{"formula": "amorphous SiC:H with a hydrogen content of 42 at.% (simulation cell Si40C44H60)", "case": "one Ar atom", "xc": "transition-state theory on r2SCAN+rVV10", "remark": "not checked against measurements; the glass is a bond-switching model; uncertain by an order of magnitude or more; a real film may be far more permeable; in some cells the top is approximate, as no saddle converged", "log10 of the permeability in mol/(m s Pa) (dilute gas, 25 °C, median over 5 cells)": -52.0, "log10 of the permeability in mol/(m s Pa) (dilute gas, 200 °C, median over 5 cells)": -38.0, "log10 of the permeability in mol/(m s Pa) (dilute gas, 400 °C, median over 5 cells)": -30.9}
{"formula": "amorphous SiO2", "case": "one Xe atom", "xc": "transition-state theory on PBE0-D3(BJ) on r2SCAN+rVV10 geometries", "remark": "not checked against measurements; a learned potential made the glass; uncertain by an order of magnitude or more; a real film may be far more permeable", "log10 of the permeability in mol/(m s Pa) (dilute gas, 25 °C, median over 5 cells)": -54.4, "log10 of the permeability in mol/(m s Pa) (dilute gas, 200 °C, median over 5 cells)": -39.7, "log10 of the permeability in mol/(m s Pa) (dilute gas, 400 °C, median over 5 cells)": -32.2, "log10 of the permeability in mol/(m s Pa) (dilute gas, 900 °C, median over 5 cells)": -24.6}
{"formula": "H-free a-SiO_xC_y with 9 at.% C (cell composition Si42C10O64)", "case": "one CO2 molecule, bottleneck of one simulation cell, ring of 10 Si + 1 C + 9 O, centred 2.43 Å from the closest atom of the pristine glass, closest contact C···O 2.52 Å", "xc": "transition-state theory on r2SCAN+rVV10", "remark": "not checked against measurements; the glass is a bond-switching model; may hold only below about 10^3 Pa; for the intact gas, which may also react with the glass; uncertain by an order of magnitude or more; a real film may be far more permeable", "log10 of the permeability in mol/(m s Pa) (that cell's, dilute gas, 25 °C)": -22.3}
{"formula": "amorphous carbon-doped silicon oxide (SiCOH) with a methyl/Si molar ratio of two thirds (represented by Si27C18O45H54)", "case": "one NO molecule, at one supercell's bottleneck, with a closest O–H contact of 2.47 Å and its centre 1.58 Å from the nearest atom of the empty host", "xc": "transition-state theory on r2SCAN+rVV10", "remark": "not checked against measurements; the glass is a bond-switching model; the search can miss sites where the gas takes an electron or reacts; uncertain by an order of magnitude or more; a real film may be far more permeable", "log10 of the permeability in mol/(m s Pa) (that cell's, dilute gas, 25 °C)": -16.6, "log10 of the permeability in mol/(m s Pa) (that cell's, dilute gas, 200 °C)": -15.7, "log10 of the permeability in mol/(m s Pa) (that cell's, dilute gas, 400 °C)": -15.2}
{"formula": "borophosphosilicate glass (Si28B6P4O75, B:P:Si = 3:2:14)", "case": "one CO2 molecule, bottleneck of a single cell, ring of 6 Si + 2 B + 8 O, center 2.46 Å from nearest unperturbed host atom, min. contact O–O 2.51 Å", "xc": "transition-state theory on r2SCAN+rVV10", "remark": "not checked against measurements; the glass is a bond-switching model; may hold only below about 10^4 Pa; uncertain by an order of magnitude or more; a real film may be far more permeable", "log10 of the permeability in mol/(m s Pa) (that cell's, dilute gas, 25 °C)": -29.6}
{"formula": "hydrogenated a-SiCN containing 39 atom % H (Si36N22C28H54 supercell)", "case": "one Kr atom, at one supercell's bottleneck, with a closest Kr–H contact of 2.51 Å and its centre 1.09 Å from the nearest atom of the empty host", "xc": "transition-state theory on r2SCAN+rVV10", "remark": "not checked against measurements; the glass is a bond-switching model; uncertain by an order of magnitude or more; a real film may be far more permeable", "log10 of the permeability in mol/(m s Pa) (that cell's, dilute gas, 25 °C)": -30.3, "log10 of the permeability in mol/(m s Pa) (that cell's, dilute gas, 200 °C)": -24.3, "log10 of the permeability in mol/(m s Pa) (that cell's, dilute gas, 400 °C)": -21.3}
{"formula": "amorphous SiO2 with one OH group to six Si (modelled as Si36O75H6)", "case": "one Ne atom, at one cell's bottleneck, in a ring of 7 Si and 7 O atoms, centred 2.01 Å from the nearest atom of the undisturbed glass, closest contact Ne to H 2.16 Å", "xc": "transition-state theory on r2SCAN+rVV10", "remark": "not checked against measurements; the glass is a bond-switching model; uncertain by an order of magnitude or more; a real film may be far more permeable", "log10 of the permeability in mol/(m s Pa) (that cell's, dilute gas, 25 °C)": -22.2, "log10 of the permeability in mol/(m s Pa) (that cell's, dilute gas, 200 °C)": -19.1, "log10 of the permeability in mol/(m s Pa) (that cell's, dilute gas, 400 °C)": -17.6}
{"formula": "fluorosilicate glass (SiOF) with 7 atomic percent fluorine (model composition Si36F8O68)", "case": "one HCl molecule", "xc": "transition-state theory on PBE0-D3(BJ) on r2SCAN+rVV10 geometries", "remark": "not checked against measurements; the glass is a bond-switching model; may hold only below about 10^5 Pa; uncertain by an order of magnitude or more; a real film may be far more permeable", "log10 of the permeability in mol/(m s Pa) (dilute gas, 25 °C, median over 5 cells)": -27.5}
{"formula": "organosilicate glass (SiCOH) with 25% of the bridging O atoms replaced by CH2 (Si32C16O48H32 supercell)", "case": "one triplet O2 molecule", "xc": "transition-state theory on r2SCAN+rVV10", "remark": "not checked against measurements; the glass is a bond-switching model; the search can miss sites where the gas takes an electron or reacts; uncertain by an order of magnitude or more; a real film may be far more permeable", "log10 of the permeability in mol/(m s Pa) (dilute gas, 25 °C, median over 5 cells)": -21.6, "log10 of the permeability in mol/(m s Pa) (dilute gas, 200 °C, median over 5 cells)": -19.0, "log10 of the permeability in mol/(m s Pa) (dilute gas, 400 °C, median over 5 cells)": -17.6}
{"formula": "Si22C22O33H66 model of organosilicate glass (SiCOH) with a methyl-to-silicon ratio of 1", "case": "one CO molecule", "xc": "transition-state theory on r2SCAN on r2SCAN+rVV10 geometries", "remark": "not checked against measurements; the glass is a bond-switching model; may be too low, as a cell with no path isn't counted; uncertain by an order of magnitude or more; a real film may be far more permeable; in some cells a lower path may be missing, or the top is approximate, as no saddle converged, or what the saddle joins is unconfirmed", "log10 of the permeability in mol/(m s Pa) (dilute gas, 25 °C, median over 4 cells)": -21.7, "log10 of the permeability in mol/(m s Pa) (dilute gas, 200 °C, median over 4 cells)": -19.1, "log10 of the permeability in mol/(m s Pa) (dilute gas, 400 °C, median over 4 cells)": -17.8}
{"formula": "hydrogenated amorphous carbon (a-C:H) with 36% H (modelled as C96H54)", "case": "one HF molecule", "xc": "transition-state theory on r2SCAN on r2SCAN+rVV10 geometries", "remark": "not checked against measurements; the glass is a bond-switching model; uncertain by an order of magnitude or more; a real film may be far more permeable", "log10 of the permeability in mol/(m s Pa) (dilute gas, 200 °C, median over 5 cells)": -23.8, "log10 of the permeability in mol/(m s Pa) (dilute gas, 400 °C, median over 5 cells)": -21.0}
{"formula": "organosilicate glass (SiCOH) with one methyl group to three Si (modelled as Si30C10O55H30)", "case": "one Ne atom", "xc": "transition-state theory on r2SCAN on r2SCAN+rVV10 geometries", "remark": "not checked against measurements; the glass is a bond-switching model; uncertain by an order of magnitude or more; a real film may be far more permeable", "log10 of the permeability in mol/(m s Pa) (dilute gas, 25 °C, median over 5 cells)": -16.8, "log10 of the permeability in mol/(m s Pa) (dilute gas, 200 °C, median over 5 cells)": -15.5, "log10 of the permeability in mol/(m s Pa) (dilute gas, 400 °C, median over 5 cells)": -14.8}
{"formula": "P-doped silica glass (PSG, atomic P/Si = 1/8, Si32P4O74 supercell)", "case": "one triplet O2 molecule, bottleneck of a single cell, ring of 9 Si + 1 P + 10 O, center 2.18 Å from nearest unperturbed host atom, min. contact O–O 2.55 Å", "xc": "transition-state theory on r2SCAN+rVV10", "remark": "not checked against measurements; the glass is a bond-switching model; the search can miss sites where the gas takes an electron or reacts; uncertain by an order of magnitude or more; a real film may be far more permeable", "log10 of the permeability in mol/(m s Pa) (that cell's, dilute gas, 25 °C)": -25.4, "log10 of the permeability in mol/(m s Pa) (that cell's, dilute gas, 200 °C)": -21.7, "log10 of the permeability in mol/(m s Pa) (that cell's, dilute gas, 400 °C)": -19.8, "log10 of the permeability in mol/(m s Pa) (that cell's, dilute gas, 900 °C)": -17.7}